| compound | symmetry | case | functional | remark | tensile surface stress averaged over directions [N/m] |
|---|---|---|---|---|---|
| MgZr2Ti | P4/mmm | (100) surface, ending in half a plane of MgTi over 2 Zr | r2SCAN meta-GGA | - | 1.5 |
| Ru2B3 | P63/mmc | (0001) surface, ending in half a plane of B over Ru, B and B | r2SCAN meta-GGA | - | 1.8 |
| Np2Se5(101) surface | P42/nmc | a half-occupied layer of Se termination above NpSe | r2SCAN meta-GGA | - | 1.5 |
| Al4Cu3Co(104) surface | P4/mmm | Al4Cu3Co termination above Al4Cu3Co | r2SCAN meta-GGA | - | 3.6 |
| Pt3Fe2(100) surface | Fdd2 | Pt termination above Fe | r2SCAN meta-GGA | - | 2.3 |
| AlHg2CuTe4(110) surface | Pmn21 | CuTe termination above HgTe | r2SCAN+rVV10 | - | 0.1 |
| Pb3SI3Br(100) surface | P21/m | I termination above I and Pb | r2SCAN+rVV10 | - | 0.1 |
| GaCuPd2Sc4(10-11) surface | R-3m | a half-occupied layer of Cu termination above Sc | r2SCAN meta-GGA | - | 1.0 |
| Al7Cu2Ca3(10-11) surface | R-3m | a half-occupied layer of Ca termination above Al, Ca and Cu | r2SCAN meta-GGA | - | 1.1 |
| In2Rh3S2(10-11) surface | R-3m | a half-occupied layer of RhIn termination above S | r2SCAN meta-GGA | - | 1.1 |
| hcp dysprosium(0001) surface | P63/mmc | Dy termination above Dy | r2SCAN meta-GGA | - | 0.9 |
| Cu3BiSe4(102) surface | I-42m | Se termination above BiCu3Se2 | r2SCAN meta-GGA | - | 0.4 |
| TlNdTe2 | R-3m | (10-110) surface, ending in Te over TlNd | r2SCAN+rVV10 | 4f levels left out | 0.2 |
| In3La5Ca(10-10) surface | P-62m | La2In termination above CaLaIn | r2SCAN meta-GGA | - | 1.1 |
| Sc5Se7(010) surface | C2/m | Sc5Se7 termination above Sc5Se7 | r2SCAN meta-GGA | - | 0.7 |
| D019 Co3W(10-10) surface | P63/mmc | 2 Co termination above WCo | r2SCAN meta-GGA | - | 2.1 |
| Ga2Fe6B(10-10) surface | P-62m | Fe termination above Ga | r2SCAN meta-GGA | - | 2.2 |
| YbPb | P4/mmm | (100) surface, ending in half a plane of Pb over Yb | r2SCAN meta-GGA | - | 0.0 |
| GaIn2Sc3(100) surface | P4/mmm | a half-occupied layer of In2Ga termination above 3 Sc | r2SCAN meta-GGA | - | 0.9 |
| fluorite-type gadolinium dihydride(111) surface | - | H termination above Gd | r2SCAN meta-GGA | - | 1.0 |
| Nb2CrSe4(20-1) surface | C2/m | Se termination above Se and Nb | r2SCAN meta-GGA | - | 0.9 |
| Rh2TbB2C(112) surface | I4/mmm | B termination above TbRh2C | r2SCAN meta-GGA | - | 1.3 |
| VNbP(100) surface | Pnma | P termination above V | r2SCAN meta-GGA | - | 3.1 |
| Ca3Sr2Sb4(100) surface | P21/c | Sb termination above Sr | r2SCAN+rVV10 | - | 0.3 |